DFT results

formula	space group	system	functional	remark	result
strontianite (SrCO3)	Pnma	electrons	HSE06 + SOC	-	S (900 K, doping 1e+18 cm⁻³) -633 μV/K; S (900 K, doping 1e+19 cm⁻³) -435 μV/K; S (900 K, doping 1e+20 cm⁻³) -242 μV/K; S (900 K, doping 1e+21 cm⁻³) -83 μV/K
BCa₂FN₂	Pnma, #62	conduction-band electrons	r2SCAN + SOC	-	S (900 K, doping 1e+18 cm⁻³) -702 μV/K; S (900 K, doping 1e+19 cm⁻³) -504 μV/K; S (900 K, doping 1e+20 cm⁻³) -308 μV/K; S (900 K, doping 1e+21 cm⁻³) -127 μV/K
ilmenite CdO₃Ti	-	hole transport	HSE06 + SOC	-	S (900 K, doping 1e+18 cm⁻³) 869 μV/K; S (900 K, doping 1e+19 cm⁻³) 670 μV/K; S (900 K, doping 1e+20 cm⁻³) 472 μV/K; S (900 K, doping 1e+21 cm⁻³) 274 μV/K
In₂S₃	Cmc2₁, #36	conduction-band electrons	r2SCAN + SOC	-	S (900 K, doping 1e+18 cm⁻³) -426 μV/K; S (900 K, doping 1e+19 cm⁻³) -235 μV/K; S (900 K, doping 1e+20 cm⁻³) -85 μV/K
Zn2HfO4	C2/m	electrons	r2SCAN + SOC	-	S (900 K, doping 1e+18 cm⁻³) -510 μV/K; S (900 K, doping 1e+19 cm⁻³) -314 μV/K; S (900 K, doping 1e+20 cm⁻³) -138 μV/K
delta1-LiO₄PZn	-	hole transport	HSE06 + SOC	-	S (900 K, doping 1e+18 cm⁻³) 835 μV/K; S (900 K, doping 1e+19 cm⁻³) 637 μV/K; S (900 K, doping 1e+20 cm⁻³) 439 μV/K; S (900 K, doping 1e+21 cm⁻³) 241 μV/K
HfSSe	P3m1, #156	conduction-band electrons	HSE06 + SOC	-	S (900 K, doping 1e+18 cm⁻³) -744 μV/K; S (900 K, doping 1e+19 cm⁻³) -552 μV/K; S (900 K, doping 1e+20 cm⁻³) -355 μV/K; S (900 K, doping 1e+21 cm⁻³) -167 μV/K
Ca₂IN	P6₃/mmc, #194	conduction-band electrons	HSE06 + SOC	-	S (900 K, doping 1e+18 cm⁻³) -705 μV/K; S (900 K, doping 1e+19 cm⁻³) -507 μV/K; S (900 K, doping 1e+20 cm⁻³) -312 μV/K; S (900 K, doping 1e+21 cm⁻³) -137 μV/K
Be₂K₂Na₄O₅	P4₂/mnm, #136	hole transport	r2SCAN + SOC	The holes are so heavy that they may hop rather than move in bands, which the calculation assumes	S (900 K, doping 1e+18 cm⁻³) 823 μV/K; S (900 K, doping 1e+19 cm⁻³) 625 μV/K; S (900 K, doping 1e+20 cm⁻³) 426 μV/K; S (900 K, doping 1e+21 cm⁻³) 222 μV/K
Nb₂O₅	C2, #5	hole transport	HSE06 + SOC	-	S (900 K, doping 1e+18 cm⁻³) 724 μV/K; S (900 K, doping 1e+19 cm⁻³) 526 μV/K; S (900 K, doping 1e+20 cm⁻³) 332 μV/K; S (900 K, doping 1e+21 cm⁻³) 164 μV/K
Hg₂MgS₃	Imm2, #44	conduction-band electrons	r2SCAN + SOC	-	S (900 K, doping 1e+18 cm⁻³) -392 μV/K; S (900 K, doping 1e+19 cm⁻³) -209 μV/K; S (900 K, doping 1e+20 cm⁻³) -77 μV/K
ordered Ba₁.₅Sr₀.₅NF	Cm, #8	conduction-band electrons	HSE06 + SOC	-	S (900 K, doping 1e+18 cm⁻³) -672 μV/K; S (900 K, doping 1e+19 cm⁻³) -474 μV/K; S (900 K, doping 1e+20 cm⁻³) -279 μV/K; S (900 K, doping 1e+21 cm⁻³) -106 μV/K
Al₄MgO₇	C2/c, #15	conduction-band electrons	HSE06 + SOC	-	S (900 K, doping 1e+18 cm⁻³) -521 μV/K; S (900 K, doping 1e+19 cm⁻³) -325 μV/K; S (900 K, doping 1e+20 cm⁻³) -145 μV/K
O₆SrTa₂	P4/mmm, #123	hole transport	HSE06 + SOC	-	S (900 K, doping 1e+18 cm⁻³) 822 μV/K; S (900 K, doping 1e+19 cm⁻³) 623 μV/K; S (900 K, doping 1e+20 cm⁻³) 425 μV/K; S (900 K, doping 1e+21 cm⁻³) 229 μV/K
Cu₃S₂Se₂V	Cmm2, #35	conduction-band electrons	r2SCAN + SOC	The undoped crystal's own electrons and holes change the coefficient by 10 μV/K or more up to 10¹⁹ per cm³ at 900 K, and the second set's often at heavier doping and lower temperature too. Those values, of which some even have their sign reversed, hang on the gap, and on giving electrons and holes the same relaxation time. r2SCAN usually makes a gap too narrow. HSE06 gives these bands a gap of 1.77 eV	S (900 K, doping 1e+18 cm⁻³) 178 μV/K; S (900 K, doping 1e+19 cm⁻³) -566 μV/K; S (900 K, doping 1e+20 cm⁻³) -426 μV/K; S (900 K, doping 1e+21 cm⁻³) -233 μV/K
zircon-type NdO₄V	-	hole transport	HSE06	-	S (900 K, doping 1e+18 cm⁻³) 886 μV/K; S (900 K, doping 1e+19 cm⁻³) 688 μV/K; S (900 K, doping 1e+20 cm⁻³) 489 μV/K; S (900 K, doping 1e+21 cm⁻³) 291 μV/K
CsCl-type RuSi	-	conduction-band electrons	r2SCAN + SOC	The undoped crystal's own electrons and holes change the coefficient by 10 μV/K or more up to 10²¹ per cm³ at 300 K, up to 10²¹ at 600 K and up to 10²¹ at 900 K, and the second set's often at heavier doping and lower temperature too. Those values hang on the overlap, and on giving electrons and holes the same relaxation time. HSE06 gives these bands no gap	S (900 K, doping 1e+18 cm⁻³) -9 μV/K; S (900 K, doping 1e+19 cm⁻³) -9 μV/K; S (900 K, doping 1e+20 cm⁻³) -9 μV/K; S (900 K, doping 1e+21 cm⁻³) -9 μV/K
Ba₃O₂₀Si₄TeZn₆	C2/m, #12	conduction-band electrons	r2SCAN + SOC	-	S (900 K, doping 1e+18 cm⁻³) -532 μV/K; S (900 K, doping 1e+19 cm⁻³) -335 μV/K; S (900 K, doping 1e+20 cm⁻³) -152 μV/K
breyite (CaSiO3)	P-1	electrons	r2SCAN + SOC	-	S (900 K, doping 1e+18 cm⁻³) -549 μV/K; S (900 K, doping 1e+19 cm⁻³) -352 μV/K; S (900 K, doping 1e+20 cm⁻³) -168 μV/K
In₃S₆Y	P2₁/m, #11	hole transport	HSE06 + SOC	-	S (900 K, doping 1e+18 cm⁻³) 707 μV/K; S (900 K, doping 1e+19 cm⁻³) 508 μV/K; S (900 K, doping 1e+20 cm⁻³) 310 μV/K; S (900 K, doping 1e+21 cm⁻³) 116 μV/K
hilgardite-1A (Ca₂B₅O₉Cl·H₂O)	P1, #1	conduction-band electrons	HSE06 + SOC	-	S (900 K, doping 1e+18 cm⁻³) -565 μV/K; S (900 K, doping 1e+19 cm⁻³) -368 μV/K; S (900 K, doping 1e+20 cm⁻³) -181 μV/K
C₆H₈O₄Zn	P-1, #2	conduction-band electrons	r2SCAN + SOC	The electrons are so heavy that they may hop rather than move in bands, which the calculation assumes	S (900 K, doping 1e+18 cm⁻³) -816 μV/K; S (900 K, doping 1e+19 cm⁻³) -618 μV/K; S (900 K, doping 1e+20 cm⁻³) -419 μV/K; S (900 K, doping 1e+21 cm⁻³) -221 μV/K
Al₂F₂K₂O₃	C2/m, #12	hole transport	r2SCAN + SOC	-	S (900 K, doping 1e+18 cm⁻³) 767 μV/K; S (900 K, doping 1e+19 cm⁻³) 569 μV/K; S (900 K, doping 1e+20 cm⁻³) 370 μV/K; S (900 K, doping 1e+21 cm⁻³) 172 μV/K
AsS₃Sb	Pnma, #62	hole transport	HSE06 + SOC	-	S (900 K, doping 1e+18 cm⁻³) 749 μV/K; S (900 K, doping 1e+19 cm⁻³) 551 μV/K; S (900 K, doping 1e+20 cm⁻³) 354 μV/K; S (900 K, doping 1e+21 cm⁻³) 162 μV/K